{"formula": "Al₀.₈₃Sc₀.₁₇N (wurtzite), Gd content 2.08% of cation sites", "case": "fully relaxed Al₃₉Sc₈GdN₄₈ supercell, one special quasi-random structure", "xc": "DFT (r2SCAN)", "remark": "not checked against measurements", "unit-cell edge length a [Å]": 3.196, "lattice parameter c [Å]": 5.037}
{"formula": "a-SiO₂ with a surface OH coverage of 4.1 per nm²", "case": "reaction O-[C3H9Si]* + Ru(acac)2(CO)2 → O-Ru(acac)(CO)2* + [C3H9Si]acac (Ru(acac)2(CO)2 = bis(acetylacetonato)dicarbonylruthenium) at a full inhibitor layer of (dimethylamino)trimethylsilane (bound by SiMe3(NMe2) + H* → SiC3H9* + C2H7N; 2.8 per nm²), less one molecule per cell,, 1.45 nm² surface unit cell, gas-phase pressure of 10 Pa", "xc": "transition-state theory on optB88-vdW//r2SCAN+rVV10", "remark": "not checked against measurements; a higher saddle may lie on the way; crowded by its periodic images; one patch of a glass that a learned potential made; the slab has a lower form; with estimated vibrations", "log10 of the net rate per site in s⁻¹ at 150 °C, ignoring competing reactions": -28.0, "log10 of the net rate per site in s⁻¹ at 250 °C, ignoring competing reactions": -23.4, "log10 of the net rate per site in s⁻¹ at 350 °C, ignoring competing reactions": -20.2}
{"formula": "glassy In₂O₃", "case": "O atom (bonded to 4 In at 2.10 to 2.31 Å), pristine, quenched model 4", "xc": "DFT (r2SCAN)", "remark": "such values missed their lab check; a learned potential made the glass", "¹⁷O NMR quadrupolar coupling parameter C_Q [MHz]": 1.09, "quadrupolar asymmetry": 0.84}
{"formula": "gaseous Se(NHMe)2", "case": "name: bis(methylamido)selenium", "xc": "ωB97M-V//ωB97X-D3(BJ)", "remark": "the ion is at best metastable", "Se 4p character of the excess-electron orbital in the fragmented anion [%]": 84, "N 2p character of the excess-electron orbital in the fragmented anion [%]": 11, "⟨r²⟩^(1/2) of the extra electron's orbital in the dissociated anion [Å]": 1.7}
{"formula": "gaseous TiCpMe3", "case": "name: (cyclopentadienyl)trimethyltitanium", "xc": "B2GP-PLYP-D3(BJ)//ωB97X-D3(BJ)", "remark": "not checked against measurements", "ionization energy without geometry relaxation [eV]": 9.10, "adiabatic ionisation energy to the rearranged cation [eV]": 6.47, "EA_v [eV]": -0.02, "EA (adiabatic) [eV]": 0.51, "negative-ion vertical detachment energy [eV]": 0.80}
{"formula": "a free-standing (001) film of 16 cation layers cut from rutile (P42/mnm) SnO2", "case": "bare", "xc": "r2SCAN+rVV10", "remark": "not checked against measurements; the k-mesh can miss a band edge", "E_vac − E_CBM(bulk) averaged over both faces [eV]": 4.82}
{"formula": "a-HfO₂ with a surface OH coverage of 6.7 per nm²", "case": "reaction MoO2Cl2 → MoO2Cl* + Cl* at a full inhibitor layer of aniline (bound by aniline + OH* → C6H6N* + H2O; 4.2 per nm²), 1.19 nm² periodic slab model", "xc": "HSE06-D3(BJ)//r2SCAN+rVV10", "remark": "not checked against measurements; in the adsorbed product the ligand only bridges to the surface; one patch of a glass that a learned potential made", "reaction energy from the separated reactants to the adsorbed products [eV]": 0.22}
{"formula": "pair of neutral Tl atoms in vacuum", "case": "lowest potential curve found, separated-atom asymptote set to zero", "xc": "scalar-relativistic LDA", "remark": "not checked against measurements; lacks spin-orbit coupling, which matters here", "interaction potential at an internuclear distance of 2 Å [eV]": 3.943, "interaction potential at an internuclear distance of 2.2 Å [eV]": 0.494, "interaction potential at an internuclear distance of 2.4 Å [eV]": -0.925, "interaction potential at an internuclear distance of 2.6 Å [eV]": -1.431}
{"formula": "zinc-blende SiGe", "sg": "F-43m", "case": "S on Si's site, an ordered alloy, net spin 1 μB at charge +1 and 0 μB at charge 0", "xc": "HISS", "total mass-weighted distortion ΔQ (+1/0) [amu^½ Å]": 0.52, "maximum displacement of any atom between the q = +1 and q = 0 geometries [Å]": 0.01}
{"formula": "a-TiO₂ with a surface OH coverage of 4.1 per nm²", "case": "reaction Ru(tmm)(CO)3 → Ru(tmm)(CO)2* + CO (Ru(tmm)(CO)3 = tricarbonyl(trimethylenemethane)ruthenium) at a full inhibitor layer of acetylacetone (enol) (bound by Hacac + OH* → C5H7O2* + H2O; 2.0 per nm²), 1.46 nm² surface unit cell, gas-phase pressure of 10 Pa", "xc": "transition-state theory on rev-vdW-DF2//r2SCAN+rVV10", "remark": "not checked against measurements; an unconfirmed saddle; one patch of a glass that a learned potential made; with estimated vibrations", "log10 of the net rate per site in s⁻¹ at 150 °C, ignoring competing reactions": -18.6, "log10 of the net rate per site in s⁻¹ at 250 °C, ignoring competing reactions": -15.2, "log10 of the net rate per site in s⁻¹ at 350 °C, ignoring competing reactions": -12.9}
{"formula": "gaseous MoHF3⁺", "case": "doublet, cation of: trifluorohydridomolybdenum", "xc": "ωB97X-D3(BJ)", "molybdenum–hydrogen distance [Å]": 1.646, "minimum center–ligand bond length r(Mo–F) [Å]": 1.761, "longest Mo(center)–F(ligand) distance [Å]": 1.782, "θ_min(F–Mo–F) [degrees]": 108, "maximum F-Mo-F angle [degrees]": 131, "smallest ∠(F–Mo–H) [degrees]": 99}
{"formula": "amorphous InGaZnO4", "case": "Zn atom (bonded to 4 O; 2.35 Å from the defect) at interstitial H (charge -1; as a hydroxyl; nearest metals Zn at 2.3 Å, Zn at 2.5 Å, Zn at 2.6 Å, In at 2.7 Å and Ga at 3.3 Å)", "xc": "DFT (r2SCAN)", "remark": "such values missed their lab check; a learned potential made the glass; it may ionize in a larger cell; metals trap two of the electrons, and in HSE06 such forms are almost never as stable as charge +1", "⁶⁷Zn C_Q [MHz]": -15.3, "quadrupolar asymmetry": 0.76}
{"formula": "Ru", "sg": "P63/mmc", "case": "under a constant hydrostatic pressure of 8 GPa, in tension along [2-1-10], other stresses relaxed, stress and strain counted from the hydrostatic state", "xc": "DFT (r2SCAN)", "dilatation at 13.8% applied strain in tension [%]": 5.6, "dilatation at 15% applied strain in tension [%]": 5.6}
{"formula": "the gas-phase ion-pair formation e⁻ + TiMeF2 → TiF2⁺ + CH3⁻ + e⁻", "xc": "ωB97M-V//ωB97X-D3(BJ)", "remark": "not checked against measurements", "0 K thermochemical threshold energy [eV]": 10.56}
{"formula": "Ta(NMe2)5 adsorbed on β-Si3N4(0001) with 6.0 OH and 6.0 NH per nm²", "case": "coverage 0.67 per nm², reacted: TaC10H31N5 (with H from the surface, unbound)", "xc": "rev-vdW-DF2//r2SCAN+rVV10", "remark": "not checked against measurements; the surface is metastable, as it has a lower form; other products may be lower", "reactive adsorption energy relative to the gas-phase molecule (negative = exothermic) [eV]": -1.27}
{"formula": "free-standing α-Al₂O₃ in the corundum structure (R3̄c, (112̄0) slab, thickness = 6 cation layers)", "case": "planes indexed using lattice constants 4.8, 4.8, 13.0 Å, after adsorption of 2 NH₃ on each face of the 36 Å² cell", "xc": "r2SCAN+rVV10", "remark": "not checked against measurements", "mean bond length in cation plane 1 from each surface, averaged over both sides [Å]": 1.892, "mean bond length in cation plane 2 from each surface, averaged over both sides [Å]": 1.899, "mean bond length in cation plane 3 from each surface, averaged over both sides [Å]": 1.898}
{"formula": "otherwise clean Al0.25Ga0.75N(10-10)", "case": "reaction NH3(g) + CH3* → NH2* + CH4(g) (exchange with a surface group; the molecule's H atom bonds to the surface group's C atom, and the rest of the molecule stays on the surface) at a surface Ga atom, a neighbouring N bears H, 1.29 nm² cell", "xc": "r2SCAN+rVV10", "remark": "one random arrangement of the alloy", "change in zero-point energy on adsorption, before reaction [eV]": 0.13, "zero-point energy correction to the reaction energy from the separated reactants to the separated products [eV]": 0.01}
{"formula": "a-In–Ga–Zn–O with cation ratio In:Ga:Zn = 10:1:1", "case": "In atom (bonded to 7 O at 2.07 to 2.57 Å), pristine, quenched model 1", "xc": "DFT (r2SCAN)", "remark": "such values missed their lab check, which had only other elements; a learned potential made the glass", "C_Q(¹¹⁵In) [MHz]": -360, "quadrupolar asymmetry": 0.40}
{"formula": "[GaCl₃(H₂O)] in water", "case": "singlet tetrahedral complex", "xc": "B3LYP-D4/C-PCM with no outer waters", "harmonic wavenumber of the highest-frequency mode [cm⁻¹]": 3749}
{"formula": "a-In–Ga–Zn–O with cation ratio In:Ga:Zn = 2:2:1", "case": "O atom (bonded to 3 In and 1 Zn at 1.95 to 2.24 Å), pristine, quenched model 3", "xc": "r2SCAN with semicore states", "remark": "such values missed their lab check; a learned potential made the glass", "¹⁷O NMR quadrupolar coupling parameter C_Q [MHz]": -1.90}
{"formula": "SiCl₂I₂* → SiClI₂* + Cl* on the Si-terminated tetragonal WSi₂(112) surface", "xc": "harmonic transition-state theory on r2SCAN+rVV10//rev-vdW-DF2", "remark": "the same calculation in rev-vdW-DF2 missed its lab check on barriers; an adsorbate has partly split; further bonds break past the saddle", "log10 of the forward rate constant in s⁻¹ at 200 °C": 2.4, "log10 of the forward rate constant in s⁻¹ at 300 °C": 4.2, "log10 of the forward rate constant in s⁻¹ at 400 °C": 5.5}
{"formula": "Ca/Zr co-substituted wurtzite AlN with cation-site fractions of 12.5% Ca and 12.5% Zr", "case": "fully relaxed Al₃₆Ca₆Zr₆N₄₈ supercell, one special quasi-random structure", "xc": "DFT (LDA)", "√(C33^D/ρ) [km s⁻¹]": 8.55}
{"formula": "cubic zirconium mononitride", "sg": "Fm3̄m", "case": "tin impurity atoms dissolved, element-rich limits at μi = μi(pure element) or where a vacancy formation energy reaches zero, other compounds neglected", "xc": "PBEsol on r2SCAN geometries", "remark": "not checked against measurements", "Zr-rich equilibrium activation enthalpy of interstitial diffusion, with its most stable site as the zero of energy [eV]": 9.54, "N-rich equilibrium activation enthalpy of interstitial diffusion, with its most stable site as the zero of energy [eV]": 12.52}
{"formula": "cubic tantalum metal", "sg": "Im3̄m", "case": "slip by 1/2[11̄1] on the (110) plane, ε∥ = −2% (biaxial, in-plane, tension positive)", "xc": "DFT (r2SCAN)", "magnitude of the slip displacement vector [Å]": 2.805}